Simulation summary

crystal  case  functional  shortest H–Rh bond length between adsorbate and surface [Å]
adsorbed H atom on MnP-structured RhSi(011) (setting b < a < c) with Si termination and a precoverage of 8.8 Cl per nm²  1.58 nm² cell  rev-vdW-DF2  1.60